DFT results

HSE predicts that a random solid solution of Ti₀.₁₀₃Zr₀.₈₉₇S₂ (P3̄m1) has a calculated minimum direct band gap over the sampled k-points of 2.46 eV and a calculated bowing constant of the band gap of 0.47 eV.